Formula	Space group	Functional	K_0 [GPa]
Hf5NbN6	C2/m	r²SCAN	284
MgIn11W12O48	Amm2	r²SCAN+U	207
LiInCr4S8	F-43m	r²SCAN+U	77
Zr8O2N3	C2/m	r²SCAN	186
L21 ScCu2Ga	-	r²SCAN	119
FePt7N16	R-3	r²SCAN	304
Li2Ca6Tl	P-62m	r²SCAN	19
Zr4BN2	Cmmm	r²SCAN	183
Zr5CuIn3	P-62m	GGA-PBEsol	109
SnGeO4	Cmmm	r²SCAN+rVV10	236
Ni7VO16	P-3m1	r²SCAN+U+rVV10	82
CaY	R-3m	r²SCAN+rVV10	29